Q: What does HSE06 hybrid DFT give for Rb3Al2AsSe3 in #62?
A: The calculated E_gap is 2.6 eV.

Q: What does r2SCAN+rVV10 give for BiMg2O3(OH)3 in #8?
A: The calculated E_gap is 2.4 eV.

Q: What does r2SCAN+D4 give for AgMo6Te6 in #12?
A: The E_f is -0.3 eV/atom.

Q: What does G0W0 with spin-orbit coupling give for BiGaHf2Ti4O16 in P2/c?
A: The calculated E_gap is 3.4 eV.

Q: What does r2SCAN+rVV10 give for Hf2AlN MAX phase?
A: The E_f is -1.2 eV/atom.

Task: estimate the r2SCAN meta-GGA result for LaV3O9 in #176.
Answer: magnetic moment per atom 0.0 μB/atom

Q: What does r2SCAN+rVV10 give for the (100) surface of Ra2Ga2Se5 in Pbca?
A: The valence band maximum below the vacuum level is 4.7 eV.

Task: estimate the r2SCAN+rVV10 result for Rb2Ba2Te3 in #199.
Answer: calculated E_gap 2.5 eV

Q: What does r2SCAN meta-GGA give for CoSc9Ga2Ta3Nb9O48 in #1?
A: The bulk modulus B0 is 189 GPa.

Q: What does r2SCAN+rVV10 give for HfMo3Cl10 in #12?
A: The volumetric mass density is 3.48 g/cc, the ΔE vs. competing phases is 13 meV atom⁻¹ and the cohesive energy of the solid is 4.21 eV/atom.

Q: What does HSE06 hybrid DFT give for Ge2As2Te5 in #186?
A: The calculated E_gap is 0.0 eV.

Task: estimate the r2SCAN meta-GGA result for AgGaTe2 in #115.
Answer: G-modulus 17 GPa and elastic modulus 45 GPa

Q: What does r2SCAN meta-GGA give for Tl4RhRu3O14 in R-3m?
A: The calculated E_gap is 0.0 eV.

Task: estimate the r2SCAN meta-GGA result for Ga2Al7 in #166.
Answer: volumetric mass density 3.70 g/cc, cohesive energy of the solid 3.39 eV/atom and density of states at the Fermi level 0.369 per eV per atom

Q: What does r2SCAN meta-GGA give for Ca8Mn15CoP16 in P1?
A: The G-modulus is 46 GPa and the elastic modulus is 112 GPa.

Q: What does r2SCAN meta-GGA give for TlTi2OTe2 in #123?
A: The E_f is -1.4 eV/atom.

Task: estimate the r2SCAN meta-GGA result for Sm2SnSb in #166.
Answer: average energy of a set of vacancies 2.10 eV

Q: What does r2SCAN+rVV10 give for the (10-1) surface of Li3BiZn2O6 in C2/m?
A: The surface energy per unit area is 1.0 J/m2.

Task: estimate the DFT (PBEsol) result for Zr2Pt7Au in #38.
Answer: average volume per atom 16 A^3/atom

As measured, NiTiO3 (R-3) has a density of 5 g/cm³ (hexagonal, 298 K).
Q: What does r2SCAN meta-GGA give for ilmenite NiTiO3 in R-3?
A: The volumetric mass density is 5.13 g/cc, the ΔE vs. competing phases is -7 meV atom⁻¹ and the cohesive energy of the solid is 6.05 eV/atom.

Task: estimate the r2SCAN meta-GGA result for the (11-21) surface of MgZn4S5 in P3m1.
Answer: surface energy per unit area 0.6 J/m2

Q: What does r2SCAN meta-GGA give for Mn9Al in P4/nmm?
A: The elastic modulus is 129 GPa.

Task: estimate the an estimate of Ce³⁺'s light (r2SCAN+U ΔSCF and a learned potential's force constants) result for LaMgBePN4 in P31.
Answer: estimated Ce³⁺ Stokes shift 0.29 eV and estimated PL linewidth of each Ce(III) doublet component at T = 300 K 234 meV

Q: What does r2SCAN+rVV10 give for KNa(HNO3)4(NO3)2 in P1 (no spin)?
A: The E_f is -0.7 eV/atom.